DFT results

Calculations on the (201) surface of antipolar orthorhombic (Pbca) ZrO2 (long axis a, with water at a chemical potential of -1.5 eV from a free molecule's energy at 0 K, lowest termination found) with r2SCAN+rVV10 (remark: not checked against measurements) yield a water coverage of 4.0 H2O per nm².